DFT results

Crystal, System, Method, Remark, Result
the reaction cyclo[C(CCH2)CHCH(O)CHCHCH]* + O* → cyclo[C(CCH)CHCH(O)CHCHCH]* + OH* on Mo(111), -, r2SCAN+rVV10//rev-vdW-DF2, not checked against measurements, "reaction energy relative to isolated adsorbed species, without coadsorbate interactions 0.24 eV"
Si(100)-(2×1):Cl with one Cl on each dimer atom, "etch step (*Ge)SiCl3 + *Ge-Cl → *Ge-*Ge + SiCl4(g) (SiCl4 leaving, with a neighbour's Cl; once the site has reacted with 2 Cl2; Ge in place of three of the site's Si neighbours), 1.18 nm² cell", RPBE//r2SCAN+rVV10, not checked against measurements; includes the strain of a crowded layer, reaction energy to separated products at the most favourable site found -3.83 eV
"Ru (0001), bare", "reaction Ru(C6H6)(chd) → Ru(chd)* + C6H6* (Ru(C6H6)(chd) = (benzene)(1,3-cyclohexadiene)ruthenium) at a full inhibitor layer of bis(dimethylamino)dimethylsilane (bound by SiMe2(NMe2)2 → SiC6H17N2* + ½ H2; 1.9 per nm²), 1.57 nm² cell", optB88-vdW//r2SCAN+rVV10, "not checked against measurements; the inhibitors move aside, over an unknown barrier", reaction energy from the separated reactants to the adsorbed products -0.71 eV
Al(CH3)3* + RhCl(PF3)2* → Al(CH3)3Cl* + Rh(PF3)2* on Rh(111), -, r2SCAN+rVV10//rev-vdW-DF2, this method puts whole depositions too far uphill; a pose with a barely broken bond is lower; the slab's lower magnetic state isn't used, "reaction energy relative to isolated adsorbed species, without coadsorbate interactions 1.58 eV"
the reaction BH2* → BH* + H* on Cu(111), -, r2SCAN+rVV10//rev-vdW-DF2, not checked against measurements, "reaction energy relative to isolated adsorbed species, without coadsorbate interactions 0.23 eV"
CH2CO* fragmentation step giving CH2* + CO* on an Ir(111) slab, -, r2SCAN+rVV10//rev-vdW-DF2, not checked against measurements, "reaction energy relative to isolated adsorbed species, without coadsorbate interactions -0.82 eV"
the reaction SiBrCl3* → SiCl3* + Br* on Si-terminated NbSi2(10-12), -, optB88-vdW//rev-vdW-DF2, not checked against measurements, "reaction energy relative to isolated adsorbed species, without coadsorbate interactions -1.20 eV"
reaction CoCp(CO)2* + H* → Co(CO)2* + CpH* on Co/Si-terminated CoSi(100), -, rev-vdW-DF2, this method puts whole depositions too far uphill, "reaction energy relative to isolated adsorbed species, without coadsorbate interactions -0.60 eV"
decomposition of chemisorbed or physisorbed AlClI to surface-bound AlCl and I on Al/Co-terminated CoAl(110), -, rev-vdW-DF2, this method puts whole depositions too far uphill; a bond is so stretched that an adsorbate may be little more than its pieces, "reaction energy relative to isolated adsorbed species, without coadsorbate interactions -0.16 eV"
"surface reaction Ti(CH3C(CH3)O)(ads) → Ti(ads) + CH3C(CH3)O(ads) on TiN(100), N/Ti-terminated", -, optB88-vdW//rev-vdW-DF2, this method puts whole depositions too far uphill, "reaction energy relative to isolated adsorbed species, without coadsorbate interactions 1.49 eV"
a-HfO2 slab with 6.7 surface OH per nm², "reaction [C5H9O2]* + Hf(NMe2)4 → NMe2* + [C5H9O2]Hf(NMe2)3* (Hf(NMe2)4 = tetrakis(dimethylamido)hafnium) at a full inhibitor layer of pivalic acid (bound by tBuCOOH + OH* → C5H9O2* + H2O; 3.3 per nm²), less one molecule per cell,, 1.19 nm² cell", HSE06-D3(BJ)//r2SCAN+rVV10, not checked against measurements; in the adsorbed product the ligand only bridges to the surface; one patch of a glass that a learned potential made, reaction energy from the separated reactants to the adsorbed products -0.56 eV
reaction Ti(Cp)* → Ti* + (Cp)* on Si-terminated TiSi(210) (axes b < c < a), -, optB88-vdW//rev-vdW-DF2, this method puts whole depositions too far uphill, "reaction energy relative to isolated adsorbed species, without coadsorbate interactions 1.48 eV"
dissociation of adsorbed CH3F into CH3* and F* on Si-terminated Mo3Si(110), -, rev-vdW-DF2, not checked against measurements, "reaction energy relative to isolated adsorbed species, without coadsorbate interactions -1.84 eV"
the reaction SiHCl2* → SiHCl* + Cl* on Si-terminated tetragonal WSi2(112), -, rev-vdW-DF2, not checked against measurements, "reaction energy relative to isolated adsorbed species, without coadsorbate interactions -0.43 eV"
dissociation of adsorbed Al(CH3)F into Al(CH3)* and F* on Al-terminated Al3Ta(110), -, RPBE//rev-vdW-DF2, this method puts whole depositions too far uphill, "reaction energy relative to isolated adsorbed species, without coadsorbate interactions 0.62 eV"
dissociation of adsorbed Al(C2H5)2F into Al(C2H5)2* and F* on Al-terminated RuAl(100), -, optB88-vdW//rev-vdW-DF2, this method puts whole depositions too far uphill, "reaction energy relative to isolated adsorbed species, without coadsorbate interactions 0.78 eV"
a-SiO2 slab with 4.1 surface OH per nm², "reaction [CH3O3S]* + Hf(NMe2)4 → NMe2* + [CH3O3S]Hf(NMe2)3 (Hf(NMe2)4 = tetrakis(dimethylamido)hafnium) at a full inhibitor layer of methanesulfonic acid (bound by MeSO3H + OH* → CH3SO3* + H2O; 3.4 per nm²), 1.45 nm² cell", r2SCAN+rVV10, not checked against measurements; one patch of a glass that a learned potential made; the separated products may be too high; the slab has a lower form, ΔE_rxn (separated reactants → separated products) -0.65 eV
reaction Ni(tmeda)(CH3)Cl* → Ni(tmeda)Cl* + CH3* on Al/Ni-terminated NiAl(110), tmeda: tetramethylethylenediamine, r2SCAN+rVV10//rev-vdW-DF2, this method puts whole depositions too far uphill; a bond is so stretched that an adsorbate may be little more than its pieces, "reaction energy relative to isolated adsorbed species, without coadsorbate interactions -0.82 eV"
"N-transfer step from adsorbed CH3C(N)N to the Co(0001) surface, CH3C(N)N* → CH3CN* + N*", -, r2SCAN+rVV10//rev-vdW-DF2, not checked against measurements, "reaction energy relative to isolated adsorbed species, without coadsorbate interactions -0.01 eV"
surface reaction SiBrCl(ads) → SiBr(ads) + Cl(ads) on C49-TiSi2(021) with Si termination (lattice parameters a < c < b), -, r2SCAN+rVV10//rev-vdW-DF2, not checked against measurements, "reaction energy relative to isolated adsorbed species, without coadsorbate interactions -0.75 eV"
bare W(110), "reaction C6H6N* + H2 → aniline + H* at a full inhibitor layer of aniline (bound by aniline → C6H6N* + ½ H2; 2.0 per nm²), 1.48 nm² cell", optB88-vdW//r2SCAN+rVV10, r2SCAN+rVV10 missed its lab check on layers' densities and losses, "reaction energy from the separated reactants to the adsorbed products -0.86 eV; ΔE_rxn (separated reactants → separated products) 1.66 eV; overall reaction energy, separated reactants to separated products (annealed surface) 1.59 eV; by-product desorption energy 2.53 eV"
reaction CH2N* → HCN* + H* on Si-terminated ZrSi2(021) (axes c < a < b), -, rev-vdW-DF2, not checked against measurements, "reaction energy relative to isolated adsorbed species, without coadsorbate interactions 0.22 eV"
surface reaction SiClF* → SiF* + Cl* on the Ni-terminated δ-Ni2Si(100) surface (axes b < a < c), -, optB88-vdW//rev-vdW-DF2, not checked against measurements, "reaction energy relative to isolated adsorbed species, without coadsorbate interactions -0.09 eV"